DD-RSH-CAM run on HgZnC4N4S4 (space group P1), P-for-S substitution, 1-in-8 replacement finished: computed energy gap between occupied and unoccupied states = 3.262 eV, total spin moment per cell = 1 Bohr magnetons, highest spin magnetic moment among all atomic sites = 0.231 Bohr magnetons
DFT-PBEsol run on CsHBr2 (space group I4/mcm) finished: ε(0) = 7.0
DFT-HSE06 run on Ga3Al5P8 (space group Amm2), Si-for-Ga substitution (site 2 of 2), 1-in-6 replacement finished: computed widest gap in the density of states around EF = 1.964 eV, computed energy gap between occupied and unoccupied states = 0.000 eV
DFT-r2SCAN run on Zr2TiNi4Si4 (space group Imm2) finished: mean atomic volume = 13.7 A^3/atom
DFT-PBEsol run on La4YGa5 (space group P4/mmm) finished: bulk modulus B0 = 61 GPa
DFT-HSE06 run on ScAlO3, (010) film, about 8 Å thick (on the ordered crystal's own axes), with In for the outermost Sc finished: computed band gap Eg = 3.00 eV
r2SCANh run on MgCdSSe (space group Pmc21), Bi-for-S substitution, 1-in-8 replacement (remark: doubtful) finished: computed widest gap in the density of states around EF = 1.113 eV
PBEsol+SOC run on wolframite-type GaTaO4 (space group P2/c), Re substituting for Ta, 1 in 4 (remark: doubtful: the moment doesn't fit the electron count, so bands are partly filled on this k-mesh) finished: total spin moment per cell = 1.876 Bohr magnetons, highest spin magnetic moment among all atomic sites = 1.334 Bohr magnetons, magnitude of the largest atomic orbital magnetic moment = 0.283 Bohr magnetons
DFT-PBEsol run on Ca2Mg3Ir (space group P63/mmc), (10-10) facet, thickness t = 5.1 Å (remark: doubtful) finished: density of states within about 0.2 eV of the Fermi energy = 0.816 states/eV per atom
DFT-PBEsol run on TiNi2Si2 (space group I4/mmm), neutral Ni vacancy, 25-atom cell finished: density of states within about 0.4 eV of the Fermi energy = 0.630 states/eV per atom
SevenNet-0 (machine-learned potential) run on Sc4FeAl3 (space group P4/mmm), (110) facet, thickness t = 9.1 Å finished: surface energy = 1.23 J m-2
r2SCAN+D3(BJ) run on GeGaSbSe (space group P3m1) finished: computed lowest direct band-gap energy E_dir = 0.578 eV